DFT results

Crystal & System & Method & Remark & Mean static dielectric constant at fixed strain & tr(ε$_∞$)/3 & Lowest principal low-frequency permittivity at constant strain, electronic plus ionic & Intermediate principal static dielectric constant (strain-clamped) & ε$_{max}$^S (static, largest principal value) \\
\hline
monoclinic P21/c phase of Hf$_{0.5}$Zr$_{0.5}$O$_2$ with 6.25 cat.% Si and an uncompensated O-vacancy site fraction of 3.12% & cell and ions relaxed to zero stress, single Hf$_{15}$Zr$_{15}$Si$_2$O$_{62}$ SQS cell & r²SCAN & not checked against measurements & 19.5 & 4.96 & 16.5 & 20.1 & 22.0 \\